According to DFT-r2SCAN, orthorhombic In$_3$Zn$_6$YLa$_2$Mg$_3$ [F222] has a computed band gap of 0.00 eV. According to HISS, monoclinic Zn$_2$SrCs$_2$S$_4$ (010) [C2/m] (4.1 Å film) has a computed band gap of 3.02 eV.